Calculations on a (0 1 0)-oriented surface of titanium orthosilicate (#65) (slab thickness = 12.6 Å) with DFT (PBEsol) yield an EA of 6.6 eV.
Calculations on a (112̄0)-oriented surface of AlGaInN₃ (#156) (slab thickness = 9.8 Å) with DFT (PBEsol) yield an EA of 4.3 eV.
With PBE+D3, we obtain for a (110) film of ordered Mg₀.₅Zn₀.₅O (t_film ≈ 8 Å, surface ∥ parent {100}_cubic) an EA of 3.3 eV.
With RPBE, we obtain for a (1 0 0)-oriented surface of CdS₃Zn₂ (#119) (slab thickness = 3.9 Å) an EA of 3.2 eV.